| crystal | symmetry | method | mean atomic volume [Å³/atom] |
|---|---|---|---|
| monoclinic C₈H₁₃N₃O₅ | P2₁ | r2SCAN+rVV10 | 8.4 |
| orthorhombic ordered Cd₀.₅Zn₀.₅S | Pmc2₁ | DFT-r2SCAN | 22.3 |
| tetragonal Y₂Ru₅AlSi₂ | P4/mbm | DFT-r2SCAN | 15.8 |
| monoclinic Ba₄U₃O₁₀ | C2 | r2SCAN+U | 18.4 |
| trigonal RbCr(SeO₄)₂ | P3̄ | DFT-r2SCAN | 15.2 |
| orthorhombic YRhGe₃ | Pmn2₁ | DFT-r2SCAN | 19.3 |
| rhombohedral Nd₂(C₃H₂O₆)₃·6H₂O | R32 | r2SCAN+rVV10 | 10.5 |
| tetragonal CaPtAuIn₂ | P4/nmm | DFT-r2SCAN | 23.0 |